Computed values

Task: estimate the r²SCAN+U result for NiMnTeO6 (P4_2nm, tetragonal).
Answer: density ρ 6.05 g cm⁻³ and decomposition energy (negative if stable) -16 meV per atom

Q: What does r²SCAN give for RaSrHf2O6 (Cmmm, orthorhombic) (NSP calculation)?
A: The formation energy from the elements is -3.59 eV/atom.

Task: estimate the r²SCAN+rVV10 result for Bi2Se3 (P6_3cm, hexagonal).
Answer: density ρ 7.03 g cm⁻³, decomposition energy (negative if stable) 103 meV per atom and cohesive energy of the solid 2.98 eV/atom
In the lab, Bi2Se3 (R-3m) shows a cohesive energy of 2.62 eV per atom (heats of formation). In the lab, Bi2Se3 (hexagonal, R-3m) shows a density of 7.5 g/cm³ (298 K).

Task: estimate the r²SCAN, on the structure from HSE06 result for CaTaF7 (Imma, orthorhombic).
Answer: ε∞ (r2SCAN) 1.70